Simulation summary

AlH2(acac) adsorbed on Al/Cu-terminated θ-CuAl2(101), acac: acetylacetonate | r2SCAN+rVV10//rev-vdW-DF2 (remark: the same calculation in rev-vdW-DF2 missed its lab check on binding energies) | ΔG of adsorption at 200 °C and a pressure of 10 Pa, harmonic adsorbate model: -0.34 eV | ΔG of adsorption at 300 °C and a pressure of 10 Pa, harmonic adsorbate model: -0.02 eV | ΔG of adsorption at 400 °C and a pressure of 10 Pa, harmonic adsorbate model: 0.29 eV
α-Al₂O₃ in No. 167, rhodium interstitial defect, charge 0, spin 1/2, about C1 symmetry, nucleus: O with 4 Al at 1.89 to 2.01 Å and 1 Rh at 2.41 Å, 2.41 Å from the atom with the most spin | HSE06 (remark: the sign means little, as η is near 1) | ¹⁷O quadrupolar coupling constant CQ: -1.57 MHz | nuclear quadrupole coupling asymmetry η: 0.97
polar orthorhombic HfO₂ with Sn substituting for 6.25% of the cations, εxx = εyy = -2% referred to the polar phase's (111) plane, this phase's own lowest-energy orientation, one SQS realization, Hf₃₀Sn₂O₆₄ | LDA (remark: not checked against measurements) | smallest of the three pseudocubic lattice parameters: 4.946 angstrom | intermediate pseudocubic lattice parameter: 4.960 angstrom | longest edge of the pseudocubic cell: 5.141 angstrom
bare, unpassivated (10-10) GaN, surface N atom (bonded to 3 Ga, and to Si of the adsorbate; level with the adsorbate-free surface's top heavy atom) beside reacted SiH4 (split into SiH3 (on N) and H (on Ga)), θ = 1.01 nm⁻² | r2SCAN ΔSCF on r2SCAN+rVV10 geometries (remark: its lab check passed, but had no case like this; other products may be lower) | N 1s binding energy (referenced to the vacuum level of the adsorbate-free surface, calibrated to one measured line): 402.41 eV | N 1s binding energy shift relative to the substrate peak: 0.62 eV | initial-state contribution to the N 1s core-level shift relative to the substrate peak: 0.19 eV | N 1s final-state shift vs. the substrate line: 0.43 eV